{"formula": "substitutional Si on the Ru sublattice at the Σ7 (321)/[-111] STGB in CsCl-type RuAl", "case": "solute on the most highly compressed Ru site, 1.00 nm² of boundary per solute atom", "xc": "r2SCAN", "remark": "not checked against measurements", "E_seg relative to a substitutional site in bulk RuAl (negative if bound) [eV]": -1.05}
{"formula": "Si substituting for Ru at the coincidence interface of RuAl(110) with Ti(0001)", "case": "substituting on the most open Ru site, one solute atom per 1.26 nm², matched at 10:18 surface cells, rotated by 5.3°, Ti strained by -2.2% and -4.2%", "xc": "r2SCAN", "remark": "not checked against measurements; an idealized interface, with no sites tried inside the Ti", "E_seg relative to a substitutional site in bulk RuAl (negative if bound) [eV]": 0.30}
{"formula": "Mn in place of Ru at the RuAl(110) / TaN(0001) (WC-type, Ta-terminated) coincidence interface", "case": "substitution at the most compressed Ru site, coverage one solute per 1.51 nm², 6 and 10 surface cells matched, relative rotation 24.7°, TaN strained 1.6% and -0.5%", "xc": "r2SCAN", "remark": "not checked against measurements; an idealized interface, with no sites tried inside the TaN", "E_seg relative to a substitutional site in bulk RuAl (negative if bound) [eV]": 0.47}
{"formula": "Co substituting for Ru at the coincidence interface of RuAl(110) with O-terminated α-quartz SiO2(0001)", "case": "one solute atom per 1.26 nm², matched at 10:6 surface cells, rotated by 0°, SiO2 strained by 1.1% and -1%", "xc": "r2SCAN", "remark": "not checked against measurements; an idealized interface, with no sites tried inside the SiO2; the partner has distorted; the host has moments that may be an artifact; the interface was relaxed in a higher electronic state", "E_seg,min (from a substitutional site in bulk RuAl, negative if bound) [eV]": -1.05}
{"formula": "P substituting for Ru at the coincidence interface of RuAl(110) with N-terminated TiN(111)", "case": "one solute atom per 1.64 nm², matched at 13:21 surface cells, rotated by 11.3°, TiN strained by 1.7% and -1.2%", "xc": "r2SCAN", "remark": "not checked against measurements; an idealized interface, with no sites tried inside the TiN", "E_seg,min (from a substitutional site in bulk RuAl, negative if bound) [eV]": -1.28}